## Pb2SSe (P3m1, #156)
DFT-r2SCAN results
remark: without LO-TO splitting
highest Γ-point phonon frequency: 206 cm⁻¹

## Na4CrPtF12 (R-3m, #166)
PET-OMat-S (machine-learned potential) results
remark: without LO-TO splitting
highest Γ-point phonon frequency: 668 cm⁻¹